| compound | symmetry | theory | result |
|---|---|---|---|
| CoPtRhCuAl8 | Cmmm | GGA-PBE | average distance between Pt and its 10 nearest neighbours 2.612 Å |
| CoPtNi6Si8 | Pm | GGA-PBEsol | average distance between Pt and its 10 nearest neighbours 2.560 Å; average distance between Co and its 10 nearest neighbours 2.456 Å |